Calculated properties

formula, space group, functional, calculated E_gap [eV]
ScAuSi, "P6_3mc, no. 186", r2SCAN meta-GGA, 0.00
CrPd2Cu, "P4/mmm, no. 123", r2SCAN meta-GGA, 0.00
SnTeO4, "Pnc2, no. 30", HSE06 hybrid DFT, 2.94
RaCe2S3, "P-3m1, no. 164", HSE06 hybrid DFT, 0.00
Ba5SrAg2, Immm, r2SCAN meta-GGA, 0.00
Li3Tl2I5, C2/m, HSE06 hybrid DFT, 3.64
CrSbS2, "P2_1/m, no. 11", r2SCAN meta-GGA, 0.00
RbPuBrCl3, "C2/m, no. 12", HSE06 hybrid DFT, 3.30